Computed values

Calculations on the etch step (*Si)3SiBr + HCl(g) → (*Si)2SiBrCl + *SiH (HCl breaking the Si-Si back bond) on Si(111) surface with each topmost Si atom bonded to one Br atom (periodic slab with a lateral area of 1.15 nm²) with rev-vdW-DF2//r²SCAN+rVV10 (remark: r2SCAN+rVV10 missed its lab check on barriers) yield an activation barrier relative to the adsorbed reactants of 3.42 eV, an E_TS (relative to separated reactants) of 3.24 eV, an energy barrier for the reverse reaction of 1.37 eV and an overall activation energy (maximum energy increase from any state to any subsequent state) of 3.42 eV. With r²SCAN with half a core hole, we obtain for an O atom (of a hydroxyl; neighbours Ga at 1.89 Å (which has 4 O), Ga at 2.15 Å (5 O); H at 0.999 Å; 1.0 Å from the defect) at interstitial H (charge +1; as a hydroxyl; nearest metals Ga at 2.4 Å, Zn at 2.6 Å, Zn at 2.6 Å, Ga at 2.6 Å and Zn at 2.7 Å) in amorphous GaZnO_x (Ga/Zn = 1/1) (1 eV broadening applied, energy calibrant: measured ZnO peak) (remark: not checked against measurements; a learned potential made the glass) an O K-edge σ_abs at peak 1 of 2 of 0.74 Mb and a X-ray absorption cross-section σ at the 2nd of 2 O K-edge peaks of 1.71 Mb. With PBEsol on r²SCAN geometries, we obtain for Hf substituting for W in amorphous W4N (site average) (remark: not checked against measurements; a learned potential made the glass; only 2 sites gave a value; sites were chosen for an easy hop of the host's atom) a binding energy to a neighboring W vacancy (positive = attractive) of 0.49 eV and an E_a(vacancy hop) − E_a(W self-hop), from barrier difference minus vacancy binding of -1.35 eV. Calculations on the band of the bend of OH bonded to Hf and Si (one mode per cell) at the reacting site after the step Ga-O-H* + HfCl4 → Ga-O-HfCl3* + HCl (earlier: GaMe3 binds at O-H and loses Me as CH4, then H2O replaces the grafted group's Me with OH, releasing CH4 (twice)) on α-cristobalite SiO2(101) with 4.9 single silanols per nm² (1.6 nm² cell) with DFT-PBEsol (remark: such values missed their lab check in r2SCAN+rVV10; another conformer than in r2SCAN+rVV10; the product may have lower forms) yield a harmonic wavenumber of 1013 1/cm. With PBEsol ΔSCF on r²SCAN+rVV10 geometries, we obtain for a Zr atom (in C9H17N2Zr; bonded to 2 N and 5 C, and to O of the surface) of the adsorbed product of the step O-H* + ZrCp(NMe2)3 → O-Zr(C5H5)(NMe2)2* + HNMe2 on hydroxyl-covered α-Al2O3(0001) bearing 5.1 bridging and 5.1 terminal OH per nm² (adsorbate coverage of 0.73 per nm²) (remark: not checked against measurements; the product may have lower forms; less sure for a transition metal in a compound) a Zr 3d5/2 core-level shift (CLS) vs. gas-phase CpZr(NMe2)3 Zr bonded to 3 N and 5 C of 1.35 eV. With ωB97M-V//ωB97X-D3(BJ), we obtain for gaseous Mo(OOH)Cl3 a multiplicity of the most stable spin state of 3. With DFT-r2SCAN, we obtain for Pd in an interstitial position in rhombohedral lithium niobate (R3c) (remark: this charge state isn't settled) a nearest-neighbour distance d_NN of Pd (neighbour: O), charge +6 of 1.94 Å. With ωB97X-D3(BJ), we obtain for the gas-phase ligand exchange NbH2Cl3 + AlH3 → NbH3Cl2 + AlH2Cl a d(Nb-Cl) for the reacting bond of reactant 1 of 2.30 Å, a Mayer bond order of the reacting Nb-Cl bond in the first reactant of 1.08, a first reactant's Hirshfeld charge on niobium of 0.67 e, a length of the aluminum–hydrogen bond that reacts in the second reactant of 1.59 Å, a BO_Mayer(Al–H) of the reacting bond in reactant 2 of 0.95 and a Hirshfeld charge on Al in the second reactant of 0.49 e. Calculations on the protonolysis reaction GeCl4(g) + HN(CH3)2(g) → GeCl3N(CH3)2(g) + HCl(g) with ωB97M-V//ωB97X-D3(BJ) (remark: this method missed its lab check on activation energies; the saddle lies below the separated products) yield a ΔH‡ (298 K, singlet path, vs. separated reactants) of 22.6 kJ mol⁻¹. Calculations on Zr incorporated on the Y sublattice in C-type yttrium oxide (charge 0, spin 1/2, on the Y site with 6 O at a mean 2.28 Å, about C3 symmetry, nucleus: O with 1 Zr at 2.17 Å and 3 Y at 2.26 to 2.32 Å, 2.17 Å from the atom with the most spin, mean of 3 alike) with r²SCAN on HSE06 geometries yield an eQV_zz/h at the ¹⁷O nucleus of -0.94 MHz and an atomic spin population (Voronoi partitioning) of 0.057 electrons. With DFT-HSE06, we obtain for N on P's site next to Si on Ga's site in zinc-blende GaP (F-43m) (charge 0, spin 1/2, about Cs symmetry, nucleus: Ga with 1 N at 2.12 Å and 3 P at 2.39 to 2.41 Å, 3.29 Å from the atom with the most spin) (remark: probably depends on the cell's size) an atomic spin population (Voronoi partitioning) of 0.058 electrons, a N_s↑ − N_s↓ in the atom's PAW sphere of 0.014 electrons, a N_p↑ − N_p↓ in the atom's PAW sphere of 0.022 electrons and a d-projected spin magnetization within the atom's PAW sphere of 0.002 electrons. Calculations on gaseous TaCl4(OtBu) (name: (tert-butoxo)tetrachlorotantalum) with binary-encounter-Bethe (BEB) theory on G0W0 levels//ωB97X-D3(BJ) (remark: not checked against measurements) yield a rate coefficient for ionization by electron impact (Maxwell–Boltzmann distribution, k_BT_e = 2 eV) of 5.3e-16 m³/s, a rate coefficient for ionization by electron impact (Maxwell–Boltzmann distribution, k_BT_e = 3 eV) of 5.2e-15 m³/s, a rate coefficient for ionization by electron impact (Maxwell–Boltzmann distribution, k_BT_e = 5 eV) of 3.8e-14 m³/s and a rate coefficient for ionization by electron impact (Maxwell–Boltzmann distribution, k_BT_e = 10 eV) of 2.1e-13 m³/s.